DFT results

* cubic perovskite BaNbO<sub>3</sub>, niobium-site germanium, 25% Ge doping: SCAN density of states within about 0.4 eV of the Fermi level 0.297 states/eV per atom
* tetragonal ZrTi<sub>2</sub>In<sub>5</sub> in I4/mmm, neutral titanium vacancy, periodic cell with 32 atoms: DFT-r2SCAN density of states within about 0.4 eV of the Fermi level 0.521 states/eV per atom
* monoclinic La<sub>2</sub>PtCuGe<sub>4</sub> in C2: DFT-r2SCAN density of states within about 0.4 eV of the Fermi level 0.329 states/eV per atom
* orthorhombic Al<sub>5</sub>N<sub>2</sub>AsSb<sub>2</sub> in Imm2: TASK density of states within about 0.4 eV of the Fermi level 0.192 states/eV per atom